{"formula": "CaTi2O4-type MgCr2O4", "case": "neutral vacancy on the oxygen sublattice (next to 3 Cr and 2 Mg), 42-atom cell", "xc": "LDA", "remark": "not the ground state", "total magnetization of the cell [μB]": 35.97, "largest local magnetic moment (spin contribution) [μB]": 3.005}
{"formula": "Cs5CuO2Te", "sg": "P4/mmm", "case": "mercury on the copper site, 1 in 4", "xc": "PBEsol", "remark": "doubtful: the moment doesn't fit the electron count, so bands are partly filled on this k-mesh", "total magnetization of the cell [μB]": 0.835, "largest local magnetic moment (spin contribution) [μB]": 0.009}
{"formula": "LiNbO3-type MgTiO3", "sg": "R3c", "case": "indium on the magnesium site, 1 in 8", "xc": "PBEsol", "total magnetization of the cell [μB]": 1, "largest local magnetic moment (spin contribution) [μB]": 0.122}
{"formula": "Sc4Al3N7", "sg": "Cm", "case": "neutral Al vacancy (site 3 of 3), 42-atom cell", "xc": "optB88-vdW", "remark": "doubtful: the moment doesn't fit the electron count, so bands are partly filled on this k-mesh", "total magnetization of the cell [μB]": 1.126, "largest local magnetic moment (spin contribution) [μB]": 0.188}
{"formula": "In4Ga2P3As3", "sg": "P-4m2", "case": "neutral In-on-As antisite (next to 4 Ga), 24-atom cell", "xc": "MS1", "remark": "doubtful", "total magnetization of the cell [μB]": 0.222, "largest local magnetic moment (spin contribution) [μB]": 0.036}
{"formula": "rhombohedral perovskite LaAlO3", "case": "tungsten on the aluminum site, 1 in 8", "xc": "MS-PBEl", "total magnetization of the cell [μB]": 3.001}
{"formula": "orthorhombic MgSiN2", "sg": "Pna21", "case": "Mo substituting for Si, 1 in 8", "xc": "PBEsol", "total magnetization of the cell [μB]": 2, "largest local magnetic moment (spin contribution) [μB]": 1.438}
{"formula": "Mg2ZnSn5O8", "sg": "Pmm2", "case": "indium on the magnesium site (site 2 of 2), 1 in 4", "xc": "HSE06", "remark": "doubtful", "total magnetization of the cell [μB]": 0.250, "largest local magnetic moment (spin contribution) [μB]": 0.025}
{"formula": "macedonite (PbTiO3)", "case": "tellurium on the lead site, 1 in 8", "xc": "r2SCAN+rVV10", "total magnetization of the cell [μB]": 2, "largest local magnetic moment (spin contribution) [μB]": 0.194}
{"formula": "Cd2HgZn3Se6", "sg": "P3m1", "case": "antimony on the cadmium site (site 2 of 2), 25% Sb", "xc": "r2SCAN+D3(BJ)", "remark": "doubtful", "total magnetization of the cell [μB]": 0.494, "largest local magnetic moment (spin contribution) [μB]": 0.099}
{"formula": "ScNiAlO4", "sg": "Imma", "case": "neutral vacancy on the scandium sublattice, 28-atom cell", "xc": "PBEsol", "remark": "not the ground state", "total magnetization of the cell [μB]": 5, "largest local magnetic moment (spin contribution) [μB]": 0.957}
{"formula": "FrIBrCl", "sg": "R3m", "case": "tellurium on the iodine site, 1 in 8", "xc": "r2SCAN", "total magnetization of the cell [μB]": 1, "largest local magnetic moment (spin contribution) [μB]": 0.402}
{"formula": "Mg2Cd3S5", "sg": "R3m", "case": "neutral vacancy on the magnesium sublattice (site 1 of 2), 30-atom cell", "xc": "r2SCAN+rVV10", "total magnetization of the cell [μB]": 1.984, "largest local magnetic moment (spin contribution) [μB]": 0.351}
{"formula": "HfPt3S8", "sg": "C2/m", "case": "aluminum on the platinum site (site 2 of 2), 1 in 9", "xc": "rVV10", "remark": "doubtful", "total magnetization of the cell [μB]": 0.087, "largest local magnetic moment (spin contribution) [μB]": 0.016}
{"formula": "orthorhombic CuGeO3", "case": "nickel on the germanium site, 1 in 6", "xc": "vdW-DF-C09", "remark": "not the ground state", "total magnetization of the cell [μB]": 2, "largest local magnetic moment (spin contribution) [μB]": 1.321}
{"formula": "ZrTiI4", "case": "Nb substituting for Zr in a sheet, 1 in 6", "xc": "HSE06", "total magnetization of the cell [μB]": 1, "largest local magnetic moment (spin contribution) [μB]": 1.359}